Within DFT (r2SCAN), HfH2Te [R3m, no. 160] is found to have a rms displacement along one axis at 0 K (Hf) of 0.030 Å, a rms displacement along one axis at 0 K (H) of 0.140 Å and a rms displacement along one axis at 0 K (Te) of 0.033 Å.